First-principles data

compound	symmetry	case	method	remark	result
gaseous FeI(CO)4	-	name: tetracarbonyliodoiron	binary-encounter-Bethe (BEB) theory on Hartree-Fock orbitals with an ωB97M-V threshold	not checked against measurements	total electron-impact ionization cross section at 10 eV 0.385 Å²
NH2/NH-terminated β-Si3N4(0001) (6.0 NH2 nm⁻², 6.0 NH nm⁻²)	-	band of the wag of CH2 bonded to C and Si (mixed with the bend of NH bonded to two Si; one mode per cell) at the reacting site after the step N-H* + Si(nPr)(OMe)3 → N-Si(nPr)(OMe)2* + MeOH, 1.5 nm² surface cell	r2SCAN+rVV10	not checked against measurements; the product may have lower forms	IR intensity per cell from the dynamic dipole normal to the surface 28 km/mol
V_O near the SiO2/polar-face 4H-SiC interface (model 3)	-	5.3 Å into a-SiO2 from interface 1 (a-SiO2 on Si-face (0001) 4H-SiC), 2 Si neighbors	HSE06	one site in one model	total spin magnetic moment (q = +2) 0.00 μB; d_min(Si–Si) across the vacancy, q = +2 5.63 Å
α-cristobalite SiO2(101) with 4.9 single silanols per nm²	-	reaction O-Co(iPr-amd)* + HCOOH → O-Co(O2CH)* + HiPr-amd (co-reactant's ligand exchange; following O-H* + Co(iPr-amd)2 → O-Co(iPr-amd)* + HiPr-amd; the grafted Co is bonded to one O and one OH of the surface; iPr-amd = N,N'-diisopropylacetamidinato), 1.63 nm² cell	rev-vdW-DF2//r2SCAN+rVV10	r2SCAN+rVV10 missed its lab check on barriers; a lower path may exist; the reference surface isn't in its lowest form; the reference surface relaxed to a lower form	activation energy from the adsorbed state 0.18 eV; transition-state energy relative to the separated reactants -0.50 eV; reverse activation energy from the adsorbed products 0.81 eV; overall energy barrier including desorption (largest rise from any state to a later one) 1.64 eV
ruthenium (10-10) surface, bare before adsorption, with 13.1 × 10¹⁴ F atoms/cm² adsorbed	-	reaction F(g) → F(surface), 0.92 nm² supercell	RPBE//r2SCAN+rVV10	r2SCAN+rVV10 missed its lab check; r2SCAN+rVV10's magnetism here may be an artefact	average reaction energy from zero to this coverage -3.57 eV
monoclinic gallium oxide	-	O–Sn defect pair (O_i–Sn_Ga), charge 0, spin 1/2, on the Ga site with 6 O at a mean 2.00 Å, about C1 symmetry, nucleus: Sn with 7 O at 2.04 to 2.20 Å, part of the defect, 2.2 Å from the atom with the most spin	PBEsol on HSE06 geometries	this charge is never the stable one; the isotropic part lacks core polarization	¹¹⁹Sn isotropic hyperfine parameter 251 MHz; ¹¹⁹Sn dipolar hyperfine coupling T (A∥ = a_iso + 2T) 7.24 MHz
monoclinic zirconia	-	Y–Hf defect pair (Y_Zr–Hf_Zr), charge +1, spin 1, about C1 symmetry, nucleus: O with 3 Zr at 2.07 to 2.17 Å, 2.67 Å from the atom with the most spin	r2SCAN on HSE06 geometries	-	electric quadrupole interaction constant eQV_zz/h of O-17 1.03 MHz; site spin magnetisation (Voronoi-cell integration) 0.080 electrons
adsorbate-free MgO(100)	-	ordered monolayer of the thiol C4H10S (R-SH → RS* + H*, R = butyl, H* on a surface anion), molecules packed at 3.79 per nm², 1 to a cell	r2SCAN+rVV10 on rev-vdW-DF2 geometries	this kind of calculation missed its lab check; such changes were mostly too negative; protons moved, so the layer isn't quite the equation's product	work function change upon coating (vacuum level shift, no band bending) -1.09 eV
RuAl	Pm-3m	cleavage on the (311) plane	r2SCAN	this method missed its lab check; r2SCAN probably overstates the clean faces' magnetism; leaves out plastic flow and lattice trapping	lowest mode-I Griffith critical stress intensity KG among all crack-front directions 1.33 MPa m^0.5; mode I critical stress intensity factor from the Griffith criterion, maximized over crack-front directions 1.35 MPa m^0.5
zinc-blende GaAs	F-43m	Cr on Ga's site, charge -1, spin 2, about Cs symmetry, nucleus: Cr with 4 As at 2.48 to 2.51 Å, part of the defect and with the most spin	HSE06	transition-metal guests' couplings missed their lab check; the orbital term is left out, and may be large	⁵³Cr isotropic HFCC a_iso 14.0 MHz; b(⁵³Cr) (hyperfine convention A∥ = a_iso + 2b) -3.89 MHz
the reaction TiCp2* + H* → Ti(Cp)* + CpH* on Si-terminated C49-TiSi2(021) (axes a < c < b)	-	-	harmonic transition-state theory on RPBE//rev-vdW-DF2	the surface itself rearranges; the saddle is only one stage's, and another may be higher; DFT didn't follow the whole path	common logarithm of the rate constant of the forward reaction in s⁻¹ per site, at 200 °C and unit coverages 2.7; common logarithm of the rate constant of the forward reaction in s⁻¹ per site, at 300 °C and unit coverages 4.4; common logarithm of the rate constant of the forward reaction in s⁻¹ per site, at 400 °C and unit coverages 5.7
HF-aided aqueous reaction of water with the SiO2 model cluster Si(OSiH3)3-OH that breaks the Si–O bond	-	1 M etchant, 3 more waters treated explicitly, associative channel	r2SCAN-D4/SMD//B3LYP-D4	this method missed its lab check	Gibbs free energy of the reactant complex relative to the separated reactants at 25 °C 16.5 kJ mol⁻¹; Gibbs energy change at 25 °C on going from the separated reactants to transition state 1 (Si-O formation accompanied by 3 H transfers) 71.5 kJ mol⁻¹; G(adduct intermediate) − G(separated reactants) at 25 °C 57.6 kJ mol⁻¹; Gibbs free energy change ΔG on going from the separated reactants to the second TS (Si–O scission) at 25 °C 62.3 kJ mol⁻¹; relative Gibbs energy of the post-reaction complex (25 °C, separated reactants as zero) 22.5 kJ mol⁻¹
bare GaN(10-10)	-	surface Ga atom (bonded to 3 N, and to F of the adsorbate; 0.1 Å above the adsorbate-free surface's top heavy atom) beside reacted NF3 (split into N2 (with N from the slab, on Ga) and 3 × F (on Ga)), coverage 1.01 per nm²	r2SCAN on r2SCAN+rVV10 geometries	other products may be lower	ground-state Bader charge of Ga 1.73 e; Bader charge on core-ionised Ga, counting the hole's positive charge 2.08 e
surface reaction HCHO* → HCO* + H* on the (111) face of rhodium at an initial methylcyclopentadienyl (MeCp) coverage of 1.9 nm⁻²	-	supercell area of 1.57 nm²	harmonic transition-state theory on r2SCAN+rVV10//rev-vdW-DF2	the same calculation in rev-vdW-DF2 missed its lab check on clean surfaces' barriers; the slab's lower magnetic state isn't used	log10 of the rate constant of the forward reaction in s⁻¹ at 200 °C 13.0; log10 of the rate constant of the forward reaction in s⁻¹ at 300 °C 13.1; log10 of the rate constant of the forward reaction in s⁻¹ at 400 °C 13.1; common logarithm of the rate constant of the back reaction in s⁻¹ per site, at 300 °C and unit coverages 6.1
wurtzite ZnO with 16.7% Li and 16.7% Ga on the cation sublattice	-	fully relaxed Zn32Li8Ga8O48 supercell, one special quasi-random structure	LDA	not checked against measurements	square of the thickness-mode electromechanical coupling factor kt 9.6 %
pristine copper (111) substrate	-	Mo atom (in F5Mo; bonded to 5 F, and to Cu of the surface) of the adsorbed product of the step MoF6 → MoF5* + F*, areal coverage of 1.14 per square nanometer	r2SCAN on r2SCAN+rVV10 geometries	may be in another magnetic state; the product may have lower forms	ground-state Bader charge of Mo 2.26 e; Bader charge on core-ionised Mo, counting the hole's positive charge 1.95 e; Mo atomic spin moment (ground state) 0.01 μB; local spin moment ms(Mo) with the core hole present 2.04 μB; core-hole-induced increase in the adsorbate's Bader electron count (overestimates CT) 1.20
ligand-exchange pathway from ReF6 + Zn(C2H5)2 to Re(C2H5)F5 + Zn(C2H5)F in the gas phase	-	-	ωB97M-V//ωB97X-D3(BJ)	not checked against measurements; strong spin-orbit coupling is left out	298 K activation enthalpy for the doublet channel measured from the separated-reactant asymptote 38.8 kJ mol⁻¹
La on Ti's site in a stack of amorphous HfO2 between TiN(001) electrodes	-	interface #1, 0.7 Å from the electrode's outermost atomic layer, first shell of 5 N and 1 O, 8.6×10¹³/cm²	HSE06	one site in one model; a hybrid's energy for a metal is a doubtful reference; not checked against measurements	formation energy at the electrode Fermi level, referenced to dhcp La and hcp Ti 1.64 eV
amorphous mixed oxide of indium, gallium and zinc in the atomic proportions 5:1:6	-	In atom (with a share of the trapped electrons; neighbours O at 2.12, 2.15 and 2.20 Å; nearest metal Zn at 2.60 Å; 1.27 Å from the defect) at an O vacancy (charge 0; the missing O was bonded to 1 In and 2 Zn; nearest metals In at 1.3 Å, Zn at 1.7 Å, Zn at 2.7 Å, Zn at 2.8 Å and Zn at 3.2 Å)	HSE06 ΔSCF on r2SCAN geometries	not checked against measurements; a learned potential made the glass; includes a lasting rearrangement of the glass	In 3d chemical shift in binding energy, referenced to the average of all In sites in the defect-free film -0.11 eV
amorphous Ga-Zn-O with Ga:Zn = 2:1	-	O atom (bonded to 2 Ga and 1 Zn; 2.75 Å from the defect) at an O vacancy holding two H (charge 0; as two H on metals; the missing O was bonded to 2 Ga and 1 Zn; nearest metals Ga at 1.7 Å, Ga at 1.9 Å, Zn at 2.0 Å, Zn at 3.0 Å and Ga at 3.1 Å)	LAK on r2SCAN geometries	such values missed their lab check; a learned potential made the glass	¹⁷O quadrupolar coupling constant C_Q 4.96 MHz
the gas-phase dissociation Ni(vtms)(CO)3⁻ (rearranged) → Ni(vtms)(CO)2⁻ + CO	-	vtms: vinyltrimethylsilane	ωB97M-V//ωB97X-D3(BJ)	not checked against measurements; the double hybrid and the other functionals disagree	dissociation energy at 0 K 0.28 eV
wurtzite ZnO	P63mc	N on O's site next to interstitial Li, charge +1, spin 1/2, about Cs symmetry, nucleus: Li with 3 O at 1.92 to 1.94 Å and 6 Zn at 2.38 to 2.48 Å, part of the defect, 2.45 Å from the atom with the most spin	HSE06	-	smallest-magnitude principal component of the ⁷Li HFC tensor 1.14 MHz; ⁷Li A-tensor eigenvalue with the second-largest absolute value -3.40 MHz; A(⁷Li) principal value (largest in magnitude) -3.43 MHz
single H atom interacting with a perfect free-standing monolayer of 1H-MoS2	-	-	rev-vdW-DF2 on r2SCAN+rVV10 geometries	r2SCAN+rVV10 missed the one such barrier measured; the atom probably desorbs more easily than it passes; partly strain, at r2SCAN+rVV10's lattice constant	energy barrier for passing through the sheet from the landing site 0.90 eV
HZO	Pc, #7	Ga–Ga defect pair (Ga_Hf–Ga_Hf), polar orthorhombic phase, Hf and Zr in alternate (001) planes, charge -2, atom: Ga with 6 O at 1.92 to 2.26 Å, part of the defect	r2SCAN ΔSCF	such values missed their lab check, which had only other elements	Ga 2p binding energy minus that of gallium substituting for hafnium in charge state -1 -0.43 eV; Ga 2p initial-state CLS vs. Ga_Hf (q = -1) -0.45 eV; final-state screening term in ΔEB(Ga 2p) relative to Ga_Hf(q = -1) 0.02 eV
bilayer of H-WSTe (Te-W-S from the bottom) on H-WSTe (S-W-Te from the bottom) sliding from AbA BaB to AbA CbC stacking	-	stacking sequence read from the bottom up, capital letters denote anions	LDA	not checked against measurements; the LDA lacks long-range dispersion	Eb per unit area between layers stacked AbA BaB 15.42 meV/Å^2
amorphous In-Ga-Zn oxide (In:Ga:Zn = 10:1:1)	-	O atom (bonded to 2 In and 1 Zn; 2.78 Å from the defect) at an O vacancy (charge 0; the missing O was bonded to 2 Ga and 1 Zn; nearest metals Ga at 1.5 Å, Ga at 1.7 Å, Zn at 2.1 Å, Ga at 3.2 Å and In at 3.5 Å)	r2SCAN	not checked against measurements; a learned potential made the glass; it may ionize in a larger cell; with the core hole its sign may differ	initial-state contribution to the O 1s binding energy shift from the average over O atoms in the defect-free film -0.58 eV; change in the atom's initial-state O 1s binding energy on introducing the defect 0.19 eV
gas-phase abstraction Ti(N(CH3)2)2Cl2 + H → Ti(N(CH3)2)2Cl + HCl	-	-	ωB97X-D3(BJ)	-	Ti–Cl bond distance (reacting bond, first reactant) 2.23 Å; Mayer bond order of the first reactant's reacting titanium–chlorine bond 1.03; Hirshfeld partial charge on the Ti atom of the first reactant 0.45 e
MnCl2(10-14)	-	top Mn atom (originally bonded to 5 Cl) carrying 2 Br (the surface has 2 Cl fewer), 1.58 nm² supercell	r2SCAN+rVV10	-	Bader charge on Mn 1.37 e; total Bader charge of the ligands -1.30 e; Δz of the Mn atom (positive outward) 0.06 Å; minimum Mn-surface bond length 2.41 Å; number of bonds still linking the Mn atom to the surface 3
reaction Ir(EtCp)(cod)* → Ir(EtCp)* + cod* on Ir(111) precovered with 3.7 NH per nm²	-	1.61 nm² cell, cod: 1,5-cyclooctadiene	harmonic transition-state theory on optB88-vdW//rev-vdW-DF2	the same calculation in rev-vdW-DF2 missed its lab check on clean surfaces' barriers; the layer has a lower arrangement that the search missed; the search may have missed a lower arrangement of the layer; only an estimate, as no saddle converged; may be too fast, as any rise to the separated fragments isn't counted; DFT didn't follow the whole path	log10 of the rate constant of the forward reaction in s⁻¹ at 200 °C -8.9; log10 of the rate constant of the forward reaction in s⁻¹ at 300 °C -5.0; log10 of the rate constant of the forward reaction in s⁻¹ at 400 °C -2.3; log10 γ (reaction probability per gas-phase collision with the surface, no blocking by the layer, 300 °C) -11.9
wurtzite GaN with Mg on 8.33% of the cation sites and Ti on 8.33% of the cation sites	-	(0001) film at +2% biaxial strain, one quasi-random Ga40Mg4Ti4N48 cell, uniform polarization reversal through the layered hexagonal structure	r2SCAN+rVV10	-	mean displacement of the anion sublattice relative to the cation sublattice 1.177 Å; path-averaged effective charge of an anion -3.08 e
the reaction I2* → 2 I* on Si-terminated MnP-type RhSi(011) (axes b < a < c) precovered with 8.8 Cl per nm²	-	1.58 nm² cell	r2SCAN+rVV10//rev-vdW-DF2	the same calculation in rev-vdW-DF2 missed its lab check on clean surfaces' barriers; the saddle has no imaginary mode on a rigid slab; any barrier to entering the layer is left out	Ea,app (from the gas-phase reactant) -0.14 eV
amorphous Ga-Zn-O with Ga:Zn = 1:2	-	O atom (of a hydroxyl; neighbours Ga at 1.89 Å (which has 4 O), Zn at 2.03 Å (4 O); H at 0.999 Å; 1.0 Å from the defect) at interstitial H (charge +1; as a hydroxyl; nearest metals Ga at 2.4 Å, Zn at 2.4 Å, Zn at 2.5 Å, Zn at 2.9 Å and Zn at 3.0 Å)	LAK on r2SCAN geometries	such values missed their lab check; a learned potential made the glass; includes a lasting rearrangement of the glass	¹⁷O quadrupolar coupling constant C_Q 6.41 MHz; quadrupole asymmetry parameter η 0.54